First-principles data

We ran MACE-MPA-0 (machine-learned potential) on Sr$_2$ZrTiO$_6$ (Fm$\bar{3}$m) (remark: without LO-TO splitting) and found that its ω$_{max}$(Γ) is 814 cm^-1.